Simulation summary

crystal & symmetry & functional & result \\
\hline
tetragonal Pt$_4$NbW$_3$ & No. 139 & HSE06 hybrid DFT & heat of formation -0.35 eV atom⁻¹ \\
cubic RuIr$_7$ & No. 225 & GFN1-xTB (tight binding) & speed of sound (longitudinal, polycrystalline) 4.308 km/s; shear sound speed (polycrystalline) 2.451 km/s; Debye temperature derived from elastic moduli 328.7 K \\